DFT-r2SCAN run on orthorhombic Rb3K3Hg3Te2Se [Imm2], at 3 GPa finished: distance from Rb to its farthest first-shell neighbor = 4.314 Å, change in cell volume = -12.24 %